Simulation summary

Task: estimate the r²SCAN result for an O atom (bonded to 4 In; 2.78 Å from the defect) (the lower in coupling of 2 such) at an O vacancy (charge 0; the missing O was bonded to 4 In; nearest metals In at 1.8 Å, In at 1.9 Å, In at 1.9 Å, In at 3.6 Å and In at 3.7 Å) in amorphous mixed oxide of indium, gallium and zinc in the atomic proportions 5:1:3 (remark: such values missed their lab check; a learned potential made the glass).
Answer: ¹⁷O QCC (C_Q) -2.70 MHz and electric field gradient asymmetry parameter 0.85

Q: What does r²SCAN give for an O atom (bonded to 3 In and 1 Zn; 3.19 Å from the defect) at interstitial H (charge -1; as a hydroxyl; nearest metals In at 2.5 Å, In at 2.6 Å, In at 2.8 Å, In at 2.9 Å and In at 3.3 Å) in amorphous In-Zn-O with In:Zn = 1:2 (remark: such values missed their lab check; a learned potential made the glass; metals trap two of the electrons, and in HSE06 such forms are almost never as stable as charge +1; includes a lasting rearrangement of the glass)?
A: The ¹⁷O QCC (C_Q) is -2.80 MHz and the electric field gradient asymmetry parameter is 0.75.

Task: estimate the HSE06 on r²SCAN geometries result for an O atom (bonded to 4 Zn; 3.59 Å from the defect) (the lower in coupling of 2 such) at interstitial H (charge -1; as a hydroxyl; nearest metals Zn at 2.3 Å, Zn at 2.5 Å, Zn at 2.8 Å, Zn at 3.0 Å and Zn at 3.4 Å) in amorphous Ga-Zn oxide (Ga:Zn = 1:5) (remark: such values missed their lab check; a learned potential made the glass; metals trap two of the electrons, and in HSE06 such forms are almost never as stable as charge +1; includes a lasting rearrangement of the glass).
Answer: ¹⁷O QCC (C_Q) -2.53 MHz

Task: estimate the r²SCAN result for an O atom (bonded to 2 In and 1 Zn; 3.97 Å from the defect) at an O vacancy holding one H (charge +1; as H on metal; the missing O was bonded to 1 In, 1 Ga and 1 Zn; nearest metals Zn at 1.9 Å, In at 2.2 Å, In at 3.0 Å, Zn at 3.1 Å and Zn at 3.1 Å) in amorphous mixed oxide of indium, gallium and zinc in the atomic proportions 2:1:3 (remark: such values missed their lab check; a learned potential made the glass; includes a lasting rearrangement of the glass).
Answer: ¹⁷O QCC (C_Q) 4.64 MHz and electric field gradient asymmetry parameter 0.42

Q: What does LAK on r²SCAN geometries give for an O atom (bonded to 3 Ga; 2.57 Å from the defect) at an O vacancy (charge +2; the missing O was bonded to 3 Ga; nearest metals Ga at 2.3 Å, Ga at 2.3 Å, Ga at 2.5 Å, Ga at 3.1 Å and Ga at 3.1 Å) in amorphous Ga2O3 (remark: such values missed their lab check; a learned potential made the glass)?
A: The ¹⁷O QCC (C_Q) is 5.87 MHz.

Task: estimate the LAK on r²SCAN geometries result for an O atom (bonded to 1 In and 2 Zn; 3.13 Å from the defect) at interstitial H (charge -1; as H on metal; nearest metals Zn at 1.8 Å, In at 2.0 Å, Zn at 2.0 Å, Ga at 3.1 Å and Zn at 3.6 Å) in amorphous mixed oxide of indium, gallium and zinc in the atomic proportions 1:3:2 (remark: such values missed their lab check; a learned potential made the glass; usually not the lowest form at this charge; includes a lasting rearrangement of the glass).
Answer: ¹⁷O QCC (C_Q) 5.71 MHz

Task: estimate the LAK on r²SCAN geometries result for an O atom (bonded to 2 Ga and 1 Zn at 1.88 to 1.94 Å) in amorphous Ga-Zn oxide (Ga:Zn = 1:1) (defect-free, quenched sample 5) (remark: such values missed their lab check; a learned potential made the glass).
Answer: ¹⁷O QCC (C_Q) 4.58 MHz

Task: estimate the HSE06 on r²SCAN geometries result for an O atom (bonded to 2 In and 2 Zn; 3.02 Å from the defect) at an O vacancy holding one H (charge +1; as H on metal; the missing O was bonded to 4 Zn; nearest metals Zn at 1.9 Å, Zn at 2.0 Å, Zn at 2.1 Å, Zn at 2.1 Å and Zn at 3.5 Å) in amorphous In-Zn-O with In:Zn = 1:5 (remark: such values missed their lab check; a learned potential made the glass).
Answer: ¹⁷O QCC (C_Q) 2.65 MHz

Task: estimate the r²SCAN result for an O atom (bonded to 3 In; to 2 In and 1 Ga without the defect; 3.46 Å from the defect) at an O vacancy (charge +2; the missing O was bonded to 1 In and 2 Ga; nearest metals Ga at 1.9 Å, Ga at 2.1 Å, In at 2.1 Å, In at 3.3 Å and Ga at 3.5 Å) in amorphous mixed oxide of indium, gallium and zinc in the atomic proportions 3:2:1 (remark: such values missed their lab check; a learned potential made the glass; includes a lasting rearrangement of the glass).
Answer: ¹⁷O QCC (C_Q) 5.84 MHz and electric field gradient asymmetry parameter 0.73

Task: estimate the HSE06 on r²SCAN geometries result for an O atom (bonded to 4 In; 3.26 Å from the defect) at interstitial H (charge +1; as a hydroxyl; nearest metals In at 2.6 Å, In at 2.6 Å, In at 2.6 Å, In at 2.7 Å and In at 2.8 Å) in amorphous form of In$_2$O$_3$ (remark: such values missed their lab check; a learned potential made the glass).
Answer: ¹⁷O QCC (C_Q) 2.28 MHz

Task: estimate the HSE06 on r²SCAN geometries result for an O atom (bonded to 2 In and 1 Ga; 1.74 Å from the defect) at interstitial H (charge +1; as a hydroxyl; nearest metals Ga at 2.7 Å, Ga at 2.7 Å, In at 2.8 Å, In at 2.8 Å and In at 3.0 Å) in amorphous In-Ga-Zn oxide (In:Ga:Zn = 4:1:1) (remark: such values missed their lab check; a learned potential made the glass).
Answer: ¹⁷O QCC (C_Q) 3.99 MHz

Q: What does LAK on r²SCAN geometries give for an O atom (bonded to 1 Ga and 2 Zn; 3.03 Å from the defect) at an O vacancy (charge 0; the missing O was bonded to 1 In and 2 Zn; nearest metals Zn at 1.6 Å, Zn at 1.7 Å, In at 1.8 Å, Zn at 2.8 Å and In at 3.0 Å) in amorphous mixed oxide of indium, gallium and zinc in the atomic proportions 1:1:4 (remark: such values missed their lab check; a learned potential made the glass)?
A: The ¹⁷O QCC (C_Q) is 4.06 MHz.

Q: What does LAK on r²SCAN geometries give for an O atom (bonded to 3 Ga at 1.85 to 1.89 Å) (the highest in coupling of 3 such) in amorphous Ga-Zn-O with Ga:Zn = 5:1 (pristine structure from quench run 6) (remark: such values missed their lab check; a learned potential made the glass)?
A: The ¹⁷O QCC (C_Q) is 5.97 MHz.

Task: estimate the HSE06 on r²SCAN geometries result for an O atom (bonded to 2 In and 1 Ga; 2.36 Å from the defect) at an O vacancy (charge +2; the missing O was bonded to 2 In and 1 Ga; nearest metals Ga at 2.0 Å, In at 2.1 Å, In at 2.5 Å, In at 3.0 Å and In at 3.2 Å) in amorphous In-Ga-O with In:Ga = 1:2 (remark: such values missed their lab check; a learned potential made the glass).
Answer: ¹⁷O QCC (C_Q) 5.93 MHz

Task: estimate the LAK on r²SCAN geometries result for an O atom (bonded to 2 In and 1 Ga at 1.82 to 2.13 Å) in amorphous In-Ga oxide (In:Ga = 3:1) (defect-free, quenched sample 7) (remark: such values missed their lab check; a learned potential made the glass).
Answer: ¹⁷O QCC (C_Q) 5.04 MHz

Q: What does HSE06 on r²SCAN geometries give for an O atom (bonded to 2 In and 2 Zn; 3.42 Å from the defect) at interstitial H (charge -1; as a hydroxyl; nearest metals Zn at 2.4 Å, In at 2.6 Å, In at 2.7 Å, Zn at 2.8 Å and In at 2.9 Å) in amorphous In-Zn oxide (In:Zn = 2:1) (remark: such values missed their lab check; a learned potential made the glass; it may ionize in a larger cell; metals trap two of the electrons, and in HSE06 such forms are almost never as stable as charge +1; includes a lasting rearrangement of the glass)?
A: The ¹⁷O QCC (C_Q) is -1.58 MHz.

Q: What does r²SCAN give for an O atom (bonded to 2 In and 1 Ga; 3.97 Å from the defect) at interstitial H (charge -1; as a hydroxyl; nearest metals Ga at 2.3 Å, Ga at 2.5 Å, In at 2.6 Å, Ga at 2.6 Å and In at 2.9 Å) in amorphous In-Ga-O with In:Ga = 1:1 (remark: such values missed their lab check; a learned potential made the glass; metals trap two of the electrons, and in HSE06 such forms are almost never as stable as charge +1; includes a lasting rearrangement of the glass)?
A: The ¹⁷O QCC (C_Q) is 7.08 MHz and the electric field gradient asymmetry parameter is 0.27.

Q: What does LAK on r²SCAN geometries give for an O atom (bonded to 2 Ga and 2 Zn at 1.86 to 2.16 Å) in amorphous In-Ga-Zn oxide (In:Ga:Zn = 1:3:6) (defect-free, quenched sample 5) (remark: such values missed their lab check; a learned potential made the glass)?
A: The ¹⁷O QCC (C_Q) is 4.13 MHz.

Task: estimate the LAK on r²SCAN geometries result for an O atom (bonded to 3 Ga; 2.26 Å from the defect) at interstitial H (charge -1; as H on metal; nearest metals Ga at 1.6 Å, Ga at 1.9 Å, Ga at 2.6 Å, Ga at 2.9 Å and Ga at 3.0 Å) in amorphous In-Ga oxide (In:Ga = 1:5) (remark: such values missed their lab check; a learned potential made the glass; usually not the lowest form at this charge).
Answer: ¹⁷O QCC (C_Q) 4.71 MHz

Q: What does r²SCAN with semicore states give for an O atom (bonded to 3 In and 1 Zn at 2.12 to 2.32 Å) in amorphous In-Zn-O with In:Zn = 5:1 (pristine structure from quench run 7) (remark: such values missed their lab check; a learned potential made the glass)?
A: The ¹⁷O QCC (C_Q) is 3.66 MHz.

Q: What does LAK on r²SCAN geometries give for an O atom (bonded to 1 In and 2 Ga at 1.83 to 2.12 Å) in amorphous In-Ga-Zn oxide (In:Ga:Zn = 1:4:1) (defect-free, quenched sample 3) (remark: such values missed their lab check; a learned potential made the glass)?
A: The ¹⁷O QCC (C_Q) is 5.34 MHz.

Q: What does LAK on r²SCAN geometries give for an O atom (bonded to 1 In and 2 Ga at 1.87 to 2.14 Å) in amorphous mixed oxide of indium, gallium and zinc in the atomic proportions 2:3:1 (pristine structure from quench run 5) (remark: such values missed their lab check; a learned potential made the glass)?
A: The ¹⁷O QCC (C_Q) is 4.56 MHz.

Task: estimate the LAK on r²SCAN geometries result for an O atom (neighbours In at 2.12 Å (which has 6 O), In at 2.15 Å (3 O), In at 2.19 Å (6 O); 3.67 Å from the defect) at an O vacancy (charge 0; the missing O was bonded to 4 In; nearest metals In at 1.8 Å, In at 2.1 Å, In at 2.3 Å, In at 2.7 Å and Ga at 3.7 Å) in amorphous In-Ga oxide (In:Ga = 2:1) (remark: such values missed their lab check; a learned potential made the glass; the sign means little, as η is near 1).
Answer: ¹⁷O QCC (C_Q) -3.09 MHz and electric field gradient asymmetry parameter 0.91

Task: estimate the LAK on r²SCAN geometries result for an O atom (bonded to 2 In and 2 Zn at 1.97 to 2.25 Å) in amorphous In-Zn-O with In:Zn = 1:1 (pristine structure from quench run 6) (remark: such values missed their lab check; a learned potential made the glass).
Answer: ¹⁷O QCC (C_Q) -1.36 MHz

Task: estimate the r²SCAN with semicore states result for an O atom (bonded to 1 In, 1 Ga and 1 Zn at 1.82 to 2.07 Å) in amorphous mixed oxide of indium, gallium and zinc in the atomic proportions 10:1:1 (pristine structure from quench run 7) (remark: such values missed their lab check; a learned potential made the glass).
Answer: ¹⁷O QCC (C_Q) 4.56 MHz

Q: What does LAK on r²SCAN geometries give for an O atom (bonded to 4 Zn; 3.20 Å from the defect) at interstitial H (charge +1; as a hydroxyl; nearest metals Zn at 2.4 Å, Ga at 2.4 Å, Zn at 2.5 Å, Zn at 2.7 Å and Ga at 2.9 Å) in amorphous Ga-Zn-O with Ga:Zn = 1:2 (remark: such values missed their lab check; a learned potential made the glass)?
A: The ¹⁷O QCC (C_Q) is 2.18 MHz.

Task: estimate the r²SCAN with semicore states result for an O atom (bonded to 2 In and 2 Zn at 2.03 to 2.18 Å) in amorphous mixed oxide of indium, gallium and zinc in the atomic proportions 2:1:2 (pristine structure from quench run 5) (remark: such values missed their lab check; a learned potential made the glass).
Answer: ¹⁷O QCC (C_Q) -3.03 MHz

Q: What does LAK on r²SCAN geometries give for an O atom (bonded to 2 Ga and 2 Zn; 3.40 Å from the defect) at interstitial H (charge +1; as a hydroxyl; nearest metals Zn at 2.4 Å, Ga at 2.4 Å, Ga at 2.5 Å, Zn at 2.6 Å and Ga at 2.7 Å) in amorphous Ga-Zn-O with Ga:Zn = 2:1 (remark: such values missed their lab check; a learned potential made the glass)?
A: The ¹⁷O QCC (C_Q) is -2.51 MHz.

Q: What does r²SCAN give for an O atom (bonded to 2 Ga and 1 Zn; 3.76 Å from the defect) at an O vacancy with one H 3.9 Å away (charge -1; as H on metal; the missing O was bonded to 2 Ga and 1 Zn; the metals nearest to the vacant site are Ga at 1.3 Å, Ga at 2.1 Å, In at 2.1 Å, Ga at 3.3 Å and Ga at 3.4 Å) in amorphous mixed oxide of indium, gallium and zinc in the atomic proportions 1:2:1 (remark: such values missed their lab check; a learned potential made the glass; metals trap two of the electrons, and in HSE06 such forms are almost never as stable as charge +1)?
A: The ¹⁷O QCC (C_Q) is 4.93 MHz and the electric field gradient asymmetry parameter is 0.65.

Task: estimate the LAK on r²SCAN geometries result for an O atom (bonded to 2 Ga and 1 Zn; 2.63 Å from the defect) at an O vacancy with one H 4.6 Å away (charge +1; as H on metal; the missing O was bonded to 1 In and 3 Zn; the metals nearest to the vacant site are Zn at 1.9 Å, Zn at 2.3 Å, In at 2.6 Å, Zn at 2.9 Å and Ga at 3.2 Å) in amorphous InGaZnO$_4$ generated with a cooling rate of 270 K/ps (remark: such values missed their lab check; a learned potential made the glass; includes a lasting rearrangement of the glass).
Answer: ¹⁷O QCC (C_Q) 5.63 MHz

Task: estimate the r²SCAN result for an O atom (bonded to 1 In and 3 Zn; to 1 In and 4 Zn without the defect; 3.19 Å from the defect) at an O vacancy holding two H (charge 0; as two H on metals; the missing O was bonded to 1 In and 3 Zn; nearest metals In at 2.0 Å, Zn at 2.1 Å, Zn at 2.1 Å, Zn at 2.3 Å and In at 3.3 Å) in amorphous In-Zn-O with In:Zn = 1:3 (remark: such values missed their lab check; a learned potential made the glass).
Answer: ¹⁷O QCC (C_Q) 2.83 MHz and electric field gradient asymmetry parameter 0.14

Task: estimate the LAK on r²SCAN geometries result for an O atom (bonded to 2 In, 1 Ga and 1 Zn; 2.90 Å from the defect) at an O vacancy holding two H (charge 0; as two H on metals; the missing O was bonded to 1 In, 2 Ga and 1 Zn; nearest metals Ga at 1.7 Å, Zn at 1.8 Å, In at 2.2 Å, Ga at 3.1 Å and In at 3.7 Å) in amorphous mixed oxide of indium, gallium and zinc in the atomic proportions 2:1:1 (remark: such values missed their lab check; a learned potential made the glass).
Answer: ¹⁷O QCC (C_Q) 2.02 MHz